| Formula | Space group | Case | Functional | Remark | Result |
|---|---|---|---|---|---|
| Sn at the Σ7 (321)[-111] symmetric tilt grain boundary in fcc Rh | - | substituting for Rh, 3.7 solute atoms per nm² | DFT-r2SCAN | - | minimum Sn-Rh distance 2.55 Å; Bader charge q_B of the Sn impurity 0.86 e; dilation normal to the GB plane relative to the clean GB 0.20 Å |
| (001) SnF4 | - | reaction Sn* + F* + H2O(g) → Sn(OH)* + HF(g) at a top Sn atom (originally bonded to 6 F), 1.65 nm² cell | rev-vdW-DF2//r²SCAN+rVV10 | not checked against measurements | energy of reaction for ligand uptake -0.12 eV |
| polar orthorhombic (Pca21) HfO2 with Er on 6.25% of the cation sites and compensating vacancies on 1.56% of the O sites | - | (001) film at -2% biaxial strain, one quasi-random Hf30Er2O63 cell, lowest unconstrained path found for polarization reversal in 32 formula units | r²SCAN+rVV10 | 4f levels left out | volume per cation site (TS) 32.69 Å^3; computed E_gap (at the transition state) 3.96 eV |
| Ga-Zn-O in the amorphous phase (Ga:Zn at. ratio 1:5) | - | O atom (bonded to 1 Ga and 3 Zn; 3.87 Å from the defect) at an O vacancy holding one H (charge +1; as H on metal; the missing O was bonded to 1 Ga and 3 Zn; nearest metals Zn at 1.9 Å, Ga at 2.0 Å, Zn at 2.0 Å, Zn at 2.4 Å and Zn at 3.1 Å) | DFT-r2SCAN | not checked against measurements; a learned potential made the glass; without the cell's charged background, about 0.2 eV higher per unit of positive charge; with the core hole its sign may differ | initial-state O 1s core-level binding energy shift relative to the O average in the defect-free film 0.84 eV; O 1s binding energy shift in the initial-state approximation, relative to the same atom without the defect -0.12 eV |
| baddeleyite (ZrO2) | - | La on the Zr site paired with F on the O site, in its lowest form at each charge | DD-r²SCAN | not checked against measurements | V_rel (q = 0) 13.9 Å^3; slope of the defect formation energy versus biaxial strain in the (001) plane (tensile positive) for charge state 0 -257 meV/%; formation energy change per unit tensile strain under [100] uniaxial stress, defect charge 0 -87 meV/% |
| unsaturated bond on a Si atom bonded to three other Si atoms, close to the interface of SiO2 on Si(001) | - | 0.7 Å into the Si from interface 2, total charge 0, reaction: Si-H + H2O → Si-OH + H2 | HSE06 + transition-state theory with a kT/h prefactor | one path at one site in one model; not checked against measurements | base-10 logarithm of the zero-point-corrected forward rate in s⁻¹ at 125 °C -6.5; base-10 logarithm of the zero-point-corrected forward rate in s⁻¹ at 400 °C 1.6; log10 of the ZPE-corrected reverse rate constant in s⁻¹ at 125 °C -10.3; log10 of the ZPE-corrected reverse rate constant in s⁻¹ at 400 °C -0.6 |
| Nb atom inserted into amorphous TiB2 | - | relaxed from the largest voids, mean over sites | RPBE on r²SCAN geometries | not checked against measurements; a learned potential made the glass; the glass settled further at some sites; an estimate, as the glass settled further at some sites | heat of solution relative to bulk Nb -1.05 eV |
| otherwise bare Si(001)-2×1 with a single-atomic-layer Ge termination | - | reaction PHC(CH3)3* → PH* + H* + CH2C(CH3)2(g) (β-hydride elimination; the group's β H atom goes to a surface Ge atom that is two bonds from its site) at the two atoms of one dimer (Ge-PHC(CH3)3 and Ge-H), 2.36 nm² cell | r²SCAN+rVV10 | - | interatomic distance of the newly created H-Ge bond in the reaction product 1.54 Å |
| (001)-oriented polar orthorhombic Hf0.5Zr0.5O2 (space group Pca2_1) between short-circuited (111)-oriented silver electrodes | - | 8 cation planes thick, ordered alloy, fcc Ag strained to fit the film, abrupt single-domain model, polarization counted from cubic fluorite, polarized from bottom to top, with one O moved from the film's outermost layer into the electrode at the bottom interface, one per 79 Å², neutral cell | PBEsol with a finer k-mesh on r²SCAN+rVV10 geometries | the same calculation in r2SCAN+rVV10 missed its lab check | energy change on moving that oxygen atom into the electrode 2.99 eV |
| second transition state in the aqueous cleavage of the Si-F bond of Si(SiH3)3-F (a cluster model of silicon after a halogen's etch) by water | - | 2 further explicit waters, in pure water, associative path; at this point: H transfer | ωB97M-V/SMD//B3LYP-D4 | - | Wiberg bond index of the Si–F bond to the leaving group 0.36; intrinsic atomic orbital (IAO) charge on the Si center 0.72 e; IAO atomic charge on the departing F atom -0.65 e |
| Ru | P63/mmc | cleavage through a sheet of W on Ru sites in the (0001) plane, 3.95 W per nm² or 1 per 4 primitive cells of the plane, neutral cell, cut between atomic planes 2.13 Å apart | RPBE on rescaled r²SCAN geometries | not checked against measurements | relaxed work of separation W_sep (both surfaces combined) 5.00 J/m² |
| amorphous In-Ga-Zn oxide (In:Ga:Zn = 4:2:3) | - | O atom (bonded to 2 In and 1 Zn; 2.38 Å from the defect) at an O vacancy with one H 3.5 Å away (charge -1; as H on metal; the missing O was bonded to 3 In and 1 Zn; the metals nearest to the vacant site are In at 1.9 Å, In at 2.2 Å, In at 2.2 Å, In at 2.4 Å and Zn at 2.9 Å) | HSE06 on r²SCAN geometries | such values missed their lab check; a learned potential made the glass; it may ionize in a larger cell; metals trap two of the electrons, and in HSE06 such forms are almost never as stable as charge +1 | nuclear quadrupole coupling constant C_Q of ¹⁷O 5.34 MHz |